missing O atom near the interface of amorphous La₂O₃ with amorphous SiO₂, distance to interface 1 = 3.1 Å, in a-La₂O₃, La coordination number 4
functional: HISS
remark: one site in one model; shallow levels aren't counted; a charge may be bound only by the small cell; a lower structure may be missing
stable charge with the Fermi level at the VBM of amorphous La2O3: 2 e
stable charge with the Fermi level at the CBM of amorphous La2O3: -1 e

an O vacancy near the interface of amorphous La2O3 on amorphous HfO2, 2.3 Å into the amorphous La2O3 from interface 1, at a site bonded to 4 La
functional: TASK
remark: one site in one model; shallow levels aren't counted; includes a wider rearrangement of the stack; a lower structure may be missing
stable charge with the Fermi level at the VBM of amorphous La2O3: 2 e
stable charge with the Fermi level at the CBM of amorphous La2O3: -2 e